Calculated properties

Sc₃MnS₄ (space group Pm3̄m) | HSE06 (remark: doubtful: it includes the strain energy of another functional's geometry) | E_form: -1.77 eV atom⁻¹
Ag₂TcI₆ (space group R3̄) | vdW-DF3-opt1 (remark: doubtful: it includes the strain energy of another functional's geometry) | E_form: -0.42 eV atom⁻¹
Al₂S₃ (space group I4₁md) | HSE06 | E_form: -1.17 eV atom⁻¹ [observed: Al2S3 (P61): formation enthalpy -724 kJ/mol (single crystal, 298 K)]
InAl3GaP3As2 (space group Cm) | GGA-PBEsol | E_form: -0.41 eV atom⁻¹
MgP2 (space group Pna21) | r²SCAN | E_form: -0.48 eV atom⁻¹
YTiCu₆ (space group Pmm2) | GGA-PBEsol | E_form: -0.12 eV atom⁻¹
BaYAgSSe2 (space group Cmcm) | GGA-PBEsol | E_form: -1.65 eV atom⁻¹
ScSb₃Se₄Te₂ (space group Cm), 2D form, 1L | r2SCAN+D3(BJ) | E_form: -0.58 eV atom⁻¹